DFT results

compound & system & theory & final-state length of the newly formed C–F bond [Å] & final-state length of the newly formed Si–F bond [Å] \\
\hline
(2×1)-reconstructed Si(100) surface with each dimer atom capped by a single F & etch step (*Si)2CF2 + F2(g) → (*Si)CF3 + *SiF (F2 breaking the C-Si back bond; once the site has reacted with 1 F2; C in place of the reacting Si atom), 1.18 nm² slab model & r2SCAN+rVV10 & 1.37 & 1.63 \\